Simulation summary

a collision-limit estimate on ωB97M-V//PBE0-D3(BJ) with Lindemann falloff predicts that the gas-phase reaction W((CH3)3CN)2(N(CH3)2)2 → W((CH3)3CN)(N(CH3)2)2 + (CH3)3CN (remark: not checked against measurements; a species has a lower, rearranged form; the products need a change of spin) has a log10 of an upper bound on the rate constant in s⁻¹ (300 °C, in 100 Pa of N2) of -25.6.
HSE06 ΔSCF on r2SCAN+rVV10 geometries predicts that a surface Zr atom (bonded to 6 O, and to F of the adsorbate; 1.4 Å below the adsorbate-free surface's top heavy atom; one of 2 alike) beside reacted F2 (split into 2 × F (on Zr)) on hydroxylated monoclinic ZrO2(-111), with 4.5 bridging OH per nm² (coverage 0.75 per nm²) (remark: its lab check passed, but had no case like this; other products may be lower; less sure for a transition metal in a compound) has a core-level Zr 3d5/2 binding-energy shift (relative to the substrate's own line) of 0.21 eV.
HSE06 predicts that polar orthorhombic Hf0.5Zr0.5O2 whose cation sites are 6.25% Y and 6.25% Sc, with 3.12% of the O sites vacant to compensate (fully relaxed, one Hf14Zr14Y2Sc2O62 special quasirandom structure (SQS), single-domain, x_1 along the long axis and x_3 along P, with P referenced to fluorite) (remark: not checked against measurements; the polar phase is strongly distorted) has an elastic constant C44 of 69 GPa, an elastic constant C55 of 44 GPa and an elastic constant C66 of 79 GPa.
harmonic transition-state theory on RPBE//rev-vdW-DF2 predicts that the reaction Al(C2H5)2(acac)* → Al(C2H5)2* + acac* on Al-terminated θ-CuAl2(001) (acac: acetylacetonate) (remark: the surface itself rearranges; DFT didn't follow the whole path) has a log10 of the forward rate constant in s⁻¹ (200 °C) of 3.5, a log10 of the forward rate constant in s⁻¹ (300 °C) of 5.2, a log10 of the forward rate constant in s⁻¹ (400 °C) of 6.5, a log10 of the backward rate constant in s⁻¹ (300 °C, per site at unit coverages) of 8.3 and a log10 of the reaction probability per collision from the gas (300 °C) of -13.7.
RPBE ΔSCF on r2SCAN+rVV10 geometries gives a C atom (bonded to 3 H and N; one of 8 alike) of intact adsorbed Zr(NMe2)4 on adsorbate-free Ru(0001) (surface concentration Γ = 0.99 nm⁻²) (remark: not checked against measurements) a core-level C 1s binding-energy shift (relative to C bonded to 3 H and N in gaseous Zr(NMe2)4, after adding the adsorbate-free surface's work function) of -0.60 eV.
PBE0-D3(BJ)//ωB97X-D3(BJ) gives the gas-phase ion-pair formation e⁻ + Ir(acac)(CO) → Ir(acac)⁻ + CO⁺ + e⁻ (acac: acetylacetonato) (remark: not checked against measurements; a ground state's spin is unsure) a thermochemical threshold energy at 0 K of 16.57 eV.
DD-RSH-CAM predicts that a strontium substitutional on titanium in rhombohedral barium metatitanate (space group R3m) (remark: may be too deep) has a zero phonon line (electron capture at charge -1) of 3.88 eV, a relaxation energy (electron capture at charge -1) of 1.38 eV, a mean phonon energy (electron capture at charge -1) of 53 meV, a lower bound on the Huang Rhys factor (electron capture at charge -1) of 26.3, a classical barrier to nonradiative capture (electron capture at charge -1) of 1.12 eV and an emission peak if radiative (electron capture at charge -1) of 2.49 eV.
r2SCAN with spin–orbit coupling gives CaMgPb (space group Pnma) (DFT-r2SCAN optimised structure, b0 < a0 < c0) (remark: its Fermi surface is small, so slight doping could change this greatly) a mean Fermi velocity of 3.03 ×10⁵ m/s.
optB88-vdW//rev-vdW-DF2 predicts that adsorbed SiBrI2 on Si-terminated tetragonal WSi2(112) (remark: the same calculation in rev-vdW-DF2 missed its lab check) has a formation energy (against HBr(g), SiH4(g), HI(g) and H2(g)) of -3.65 eV.
r2SCAN+rVV10 gives the reaction Si3H8(g) → SiH(SiH3)2* + H* (dissociative adsorption) at two neighbouring rebonded atoms at a step's foot (bare Si and bare Si) on stepped Si(001)-(2×1) with rebonded SB steps, H-terminated except at the reaction site (4.73 nm² surface cell) (remark: not checked against measurements) an adsorption energy before reaction (negative if bound) of -0.59 eV and a reaction energy (from the separated reactants to the product) of -2.78 eV.
HSE06 predicts that monoclinic HfO2 with a (130) twin boundary (remark: from thin grains and few k-points, so it can be tenths of an eV off; a lower structure may exist) has a computed band gap of 5.59 eV, a highest occupied level relative to the bulk valence band maximum of 0.12 eV and a lowest empty level relative to the bulk conduction band minimum of 0.01 eV.
r2SCAN on r2SCAN+rVV10 geometries gives a substrate-free Hf0.5Zr0.5O2 film with a thickness of 8 cation layers, cut parallel to the (011) plane of the polar Pca21 crystal (P ∥ c, alternating Hf/Zr planes, 1 × (OH⁻ on the P+ face, H⁺ on the P− face) adsorbed per 37 Å²) (remark: not checked against measurements) a surface energy (mean of both faces, relative to the crystal and free H2O at 0 K) of 1.17 J/m², an energy relative to the bulk monoclinic (P21/c) phase and free H2O at 0 K of 397.9 meV per cation and an energy of the crystal that it was cut from relative to the bulk monoclinic (P21/c) phase of 54.6 meV per cation.
HISS predicts that amorphous gallium zinc oxide (Ga:Zn = 1:1 in atomic ratio) with interstitial hydrogen (sample #2 (162 atoms), Fermi level at the CBM, relative to ½H2) (remark: a learned potential made the glass; the activation energy is too high, to judge by measurements) has a lowest formation energy plus long-range migration barrier (charge +1) of 1.27 eV.
ωB97M-V//ωB97X-D3(BJ) predicts that the gas-phase dissociation Fe(CO)(NO) → Fe(CO) + NO (remark: not checked against measurements; the double hybrid and the other functionals disagree; spin-contaminated; a ground state's spin is unsure) has a bond dissociation energy at 0 K of 2.29 eV.
HSE06 on r2SCAN geometries predicts that a Ga atom (bonded to 4 O; 3.48 Å from the defect) at interstitial H (charge +1; as a hydroxyl; nearest metals Ga at 2.4 Å, Ga at 2.5 Å, Ga at 2.5 Å, Ga at 2.6 Å and Zn at 2.8 Å) in a-InGaZnO4 at a low density of 5.24 g/cm³ (remark: such values missed their lab check; a learned potential made the glass; the sign means little, as η is near 1) has a quadrupole coupling C_Q of ⁷¹Ga of -20.3 MHz.
CCSD(T)//PBE0-D3(BJ) gives the gas-phase reaction La(OMe)3 → LaH(OMe)2 + HCHO (remark: not checked against measurements) a reaction enthalpy at 298 K of 263.3 kJ/mol.